First-principles data

Q: What does PBEsol ΔSCF on r2SCAN+rVV10 geometries give for a surface Ga atom (bonded to 3 N; 0.5 Å below the surface's top heavy atom; one of 3 alike) of GaN(0001), with H on three in four of the top Ga atoms (remark: its lab check passed, but had no case like this; the slab has an unscreened polarization field; its calibration, in a metal, may not carry over)?
A: The core-level Ga 2p3/2 binding energy (from the vacuum level, calibrated to one measured line) is 1123.24 eV.

Task: estimate the r2SCAN ΔSCF on r2SCAN+rVV10 geometries result for a surface Ga atom (bonded to 3 O, and to N of the adsorbate; 1.2 Å below the adsorbate-free surface's top heavy atom) beside the adsorbed product of the step O-Zr(NEtMe)3* + H2O → O-Zr(NEtMe)2(OH)* + HNEtMe (earlier: Zr(NEtMe)4 binds at O-H and loses NEtMe as HNEtMe) on amorphous InGaZnO4 with a surface OH density of 6.9 nm⁻² (0.86 nm⁻² coverage) (remark: its lab check passed, but had no case like this; one small patch, and a learned potential made the glass; the surface is metastable, as it has a lower form; its calibration, in a metal, may not carry over; the product may have lower forms).
Answer: core-level Ga 2p3/2 binding energy (from the vacuum level of the adsorbate-free surface, calibrated to one measured line) 1122.06 eV

Q: What does r2SCAN ΔSCF on r2SCAN+rVV10 geometries give for a surface Ga atom (bonded to 2 As, and to 2 O of the adsorbate; 0.6 Å below the adsorbate-free surface's top heavy atom) beside reacted O3 (split into O2 (on As and Ga) and O (on Ga)) on bare GaAs(110) surface (0.74 nm⁻² coverage) (remark: its lab check passed, but had no case like this; its calibration, in a metal, may not carry over; other products may be lower)?
A: The core-level Ga 2p3/2 binding energy (from the vacuum level of the adsorbate-free surface, calibrated to one measured line) is 1122.38 eV.

Q: What does HSE06 ΔSCF on r2SCAN+rVV10 geometries give for a surface Ga atom (bonded to 5 O; 1.7 Å below the adsorbate-free surface's top heavy atom) beside the adsorbed product of the step HfCl4 → HfCl3* + Cl* on clean β-Ga2O3(010) surface (0.73 nm⁻² coverage) (remark: its lab check passed, but had no case like this; the surface is metastable, as it has a lower form; its calibration, in a metal, may not carry over; the product may have lower forms)?
A: The core-level Ga 2p3/2 binding energy (from the vacuum level of the adsorbate-free surface, calibrated to one measured line) is 1124.07 eV.